Simulation summary

(11-20) ZrCaSb2 surface (#166), 8.4 Å thick layer by GGA-PBE -> E_vac − E_VBM 4.01 eV
zinc-blende GaAs (F-43m), (110) surface, 16.3 Å film by r2SCAN meta-GGA -> E_vac − E_VBM 5.19 eV [experiment: ionisation energy 5.47 eV ((110) face, 300 K, photoelectric threshold)]